First-principles data

formula, case, functional, remark, "Co 2p3/2 binding energy (referenced to the Fermi level, calibrated to one measured line) [eV]"
pristine Co(0001), "surface Co atom (bonded to 9 Co, and to F and Cl of the adsorbate; 0.2 Å above the adsorbate-free surface's top heavy atom) beside reacted ClF3 (split into Cl (on Co) and 3 × F (on Co)), adsorbed at a surface density of 1.19 × 10¹⁴ per cm²", PBEsol ΔSCF on r2SCAN+rVV10 geometries, "its lab check passed, but had no case like this; its calibration, in a metal, may not carry over; other products may be lower; about the mean of a spin-split line", 778.13